Compound	System	Functional	Remark	Result
polar orthorhombic (Pca21) HfO2 with La on 3.12% of the cation sites and Nb on 3.12% of the cation sites	stress-free, one quasi-random Hf30LaNbO64 cell	LDA	not checked against measurements	unit-cell dimension a 5.194 Å; b 4.996 Å; unit-cell dimension along the c axis 5.015 Å
bare Ru(0001)	C atom (in C4H4S; bonded to H and 2 C, and to Ru of the surface; one of 2 alike) of reacted thiophene (rearranged), coverage 0.99 per nm²	RPBE ΔSCF on r2SCAN+rVV10 geometries	its lab check passed, but had no case like this; other products may be lower	binding energy of the C 1s photoemission line (zero at the Fermi level, calibrated using one measured line) 284.13 eV
free-standing (001) slab of monoclinic (P21/c) ZrO2 with 6 cation layers	pristine surfaces, ε_biaxial = +1.5%	one-shot HSE06 on r2SCAN+rVV10 orbitals and geometries	not checked against measurements	surface energy (mean of both faces, relative to the equally strained crystal) 1.5 J/m^2; energy with respect to strain-free monoclinic bulk (P21/c) 458.1 meV per cation; E_rel of the parent bulk at equal strain (ref. unstrained bulk m-phase, P21/c) 25.7 meV per cation
amorphous SiO2 with a surface OH concentration of 4.1 per nm²	reaction O-H* + Si(nPr)(OMe)3 → O-Si(OMe)3* + C3H8 (first ligand exchange), 1.45 nm² surface cell	HSE06-D3(BJ)//r2SCAN+rVV10	r2SCAN+rVV10 missed its lab check on barriers; one patch of a glass that a learned potential made	forward reaction barrier from the adsorbed state 2.33 eV; transition state energy with respect to the isolated reactants 0.79 eV; Ea,rev (from adsorbed products) 3.33 eV; maximum uphill energy along the full pathway through desorption, from any state to any later one 2.33 eV